Computed values

Crystal	Space group	Case	Functional	Remark	Result
Ge7Si5	P3m1	As substituting for Ge (site 6 of 7), 3.57% As	LAK	doubtful: the moment doesn't fit the electron count, so bands are partly filled on this k-mesh	net spin moment of the cell 0.771 μB; largest spin moment on one atom 0.023 μB
monoclinic Zr2SnPtS8	C2/m, no. 12	sheet, 2-layer	PBE+D3(BJ)	-	ionization energy 6.39 eV
monoclinic ZrO2	P21/c	(010) surface, 5.2 Å film	PBE	-	mean distance to the nearest neighbour 1.985 Å; distance between the film's outermost nuclei 4.159 Å; shortest distance between two atoms 1.939 Å
orthorhombic ordered Ba0.5Sr0.5RuO3	Amm2, no. 38	N dopant on an O site (site 2 of 4), 1/18 substitution	LDA	doubtful	net spin moment of the cell 0.002 μB
monoclinic Tl2PbSnTe4	C2/m, no. 12	(100) face, film thickness 14.8 Å	PBEsol	-	density of states within about 0.2 eV of the Fermi level 0.351 states/eV per atom
2H-LiNbS2	-	-	HSE06@PBE	-	calculated band gap 1.08 eV
orthorhombic ordered Ge0.5Si0.5O2	Cmmm, no. 65	-	PBE	-	volume 8.9 Å³ per atom
rhombohedral CoNiSi4	R-3m, no. 166	(11-20) face, film thickness 7.5 Å	PBE	doubtful: it includes the strain energy of another functional's geometry	surface energy 1.45 J/m²